DFT results

VMoP2 (P-3m1) by DFT-PBEsol → ΘD (elastic) 674.4 K
Mg2PbSnS4 (P2/m) by DFT-PBEsol → ΘD (elastic) 320.4 K
ZnAl2ZrN4 (Pm) by DFT-PBEsol → ΘD (elastic) 569.8 K
Bi3O4Br (P4/mmm) by PBEsol+D3 → ΘD (elastic) 254.1 K
Na2TlBiBr6 (R3) by DFT-PBEsol → ΘD (elastic) 107.5 K
La2Rh (R-3m) by DFT-PBEsol (remark: doubtful: it relaxed to a cell whose proportions differ from the given one's by over 8%) → ΘD (elastic) 145.2 K
SrCaMgAsBi (Cmc21) by DFT-r2SCAN → ΘD (elastic) 240.7 K
Hf2Nb2CN3 (Pmmm) by DFT-PBEsol → ΘD (elastic) 593.7 K
Mg3CdZn4Se8 (P3m1) by DFT-PBEsol → ΘD (elastic) 239.7 K
HfTi2AlC4 (Pmmm) by DFT-PBEsol → ΘD (elastic) 662.2 K
KLiCdSe2 (P3m1) by DFT-PBEsol → ΘD (elastic) 229.6 K
HfZrSi (Ima2) by DFT-PBEsol → ΘD (elastic) 413.3 K
ScCuSSe (P3m1) by DFT-PBEsol → ΘD (elastic) 319.6 K
ZrPd2O6 (P-31m) by DFT-PBEsol → ΘD (elastic) 544.7 K
RbTlSn2Cl6 (R3) by DFT-PBEsol → ΘD (elastic) 89.04 K
CdHg3Se3Te (Cm) by DFT-PBEsol → ΘD (elastic) 145.8 K
AgGaS2 (Cc) by DFT-PBEsol (remark: doubtful: it relaxed to a cell whose proportions differ from the given one's by over 8%) → ΘD (elastic) 258.3 K [measured: AgGaS2 (I-42d): Debye temperature = 255 K (T → 0 K)]
Hg5SSeTe3 (Cm) by SevenNet-0 (machine-learned potential) → ΘD (elastic) 109.0 K
La2AsSe (P4/mmm) by DFT (LDA) → ΘD (elastic) 289.2 K
Sr2MgO2ClBr (I4mm) by DFT-PBEsol → ΘD (elastic) 347.7 K
La2OsPd (Amm2) by DFT-PBEsol (remark: doubtful: it relaxed to a cell whose proportions differ from the given one's by over 8%) → ΘD (elastic) 143.3 K
CsCP (R3m) by DFT (LDA) → ΘD (elastic) 95.16 K, hole effective mass (harmonic mean over directions) 1.380 m₀
CsIrS2 (R3m) by DFT-PBEsol → ΘD (elastic) 281.9 K
SrMn2Cl6 (P-31m) by DFT-PBEsol → ΘD (elastic) 239.2 K